Task: estimate the harmonic transition-state theory on RPBE//rev-vdW-DF2 result for the reaction Al(CH3)2Cl* → Al(CH3)Cl* + CH3* on Al/Sc-terminated Al3Sc(111) precovered with 2.5 acac per nm² (2.03 nm² cell, acac: acetylacetonate) (remark: the barrier may be too high, as the path starts above the reactants' lowest state; may be too fast, as any rise to the separated fragments isn't counted).
Answer: lg(k_fwd/s⁻¹) at 200 °C 0.6, lg(k_fwd/s⁻¹) at 300 °C 2.7, lg(k_fwd/s⁻¹) at 400 °C 4.2 and log10 of the reactive sticking probability at 300 °C, assuming no blocking by the layer -8.7

Q: What does rev-vdW-DF2 give for RuH2(PF3)4(ads) → RuH(PF3)4(ads) + H(ads) on Al-terminated RuAl(100), C2H5-precovered at 4.3 nm⁻² (simulation cell of 1.61 nm² in the surface plane) (remark: this method missed its lab check on clean surfaces' barriers; the program warned about an electronic state)?
A: The saddle-point energy with respect to the gaseous reactant is 0.79 eV.

Task: estimate the DFT (r2SCAN) result for Hf on Zr's site next to Y on Zr's site in monoclinic ZrO2 in P21/c (charge -1).
Answer: Bader charge of one Zr atom 4.3 Å from the defect center 2.65 e and Bader charge of one O atom 4.7 Å from the defect center -1.36 e

Q: What does DFT (r2SCAN) give for diamond-structure Si (Fd-3m) in which Mn replaces 0.781% of the atoms (N_Mn = 3.9×10²⁰ cm⁻³) (periodic neutral impurities, r2SCAN lattice of the undoped host, spin-orbit coupling neglected) (remark: not checked against measurements)?
A: The M_tot per dopant is 3 μ_B, the on-site magnetic moment of manganese is 3.52 μ_B and the magnetic moment on the atoms neighboring Mn is -0.31 μ_B.